First-principles data

crystal & system & method & remark & result \\
\hline
amorphous InGaZnO_x (In/Ga/Zn molar ratio 1/3/2) & O atom (bonded to 1 In and 2 Ga at 1.85 to 2.14 Å) (the lower in coupling of 2 such), defect-free, melt-quenched sample 7 & r²SCAN & such values missed their lab check; a learned potential made the glass & C_Q(¹⁷O) 3.56 MHz; asymmetry parameter η of the electric field gradient tensor 0.54 \\
reaction H2* → 2 H* on Ru(0001) precovered with 1.3 dmpd per nm² & 1.59 nm² cell, dmpd: 2,4-dimethylpentadienyl & optB88-vdW//rev-vdW-DF2 & not checked against measurements & reaction energy with each species adsorbed separately -0.54 eV \\
electron-impact ion-pair formation from gas-phase BF(OH)₂ giving B(OH)₂⁺ and F⁻ & - & CCSD(T)//ωB97X-D3(BJ) & not checked against measurements & 0 K thermochemical threshold energy 10.70 eV \\
F–H bond scission in adsorbed HF on Mo(110) with a F precoverage of 7.1 × 10^14 cm⁻² & slab cell with a surface area of 1.12 nm² & harmonic transition-state theory on optB88-vdW//rev-vdW-DF2 & the same calculation in rev-vdW-DF2 missed its lab check on clean surfaces' barriers; any barrier to entering the layer is left out & base-10 logarithm of the reaction probability per incident gas molecule at 300 °C, if not blocked by the layer -3.5 \\